First-principles data

Compound; Space group; System; Method; Remark; Result
UNi₂P₂; P4/nmm, #129; -; hybrid DFT (HSE06); -; magnetic moment per atom 0.51 μB per atom
cubic antiperovskite Sr3SiO; Pm-3m; -; DFT (LDA); -; ΔEf -1.49 eV atom⁻¹
C₆H₃Cl₂NO₂; P2₁/m, #11; external pressure of 2 GPa; AM05; -; calculated energy gap 1.95 eV
1T-VTe2; P-3m1; -; DFT (LDA); doubtful; "magnetocrystalline anisotropy energy (MAE, easy axis positive) -0.120 meV/atom; MCA energy density (+ easy axis, − easy plane) -0.775 MJ/m³"